zinc-blende SiGe [F-43m], interstitial Fe, an ordered alloy, charge +1, spin 3/2, about C3v symmetry, nucleus: Ge with 4 Si at 2.40 to 2.47 Å and 1 Fe at 2.78 Å, 2.78 Å from the atom with the most spin, mean of 3 alike by DD-PBE0 on HSE06 geometries (remark: the isotropic part lacks core polarization) → isotropic hyperfine coupling A$_{iso}$ of the ⁷³Ge nucleus -3.28 MHz, ⁷³Ge anisotropic hf coupling A$_{aniso}$ (A∥ = A$_{iso}$ + 2A_aniso) -0.61 MHz
diamond-cubic germanium, vacancy, at the measured lattice, charge -3, spin 1/2, about C1 symmetry, nucleus: Ge with 4 Ge at 2.45 to 2.48 Å, 7.53 Å from the atom with the most spin by PBEsol on HSE06 geometries (remark: probably depends on the cell's size; sensitive to the k-mesh; the isotropic part lacks core polarization) → isotropic hyperfine coupling A$_{iso}$ of the ⁷³Ge nucleus -5.89 MHz, ⁷³Ge anisotropic hf coupling A$_{aniso}$ (A∥ = A$_{iso}$ + 2A_aniso) -1.52 MHz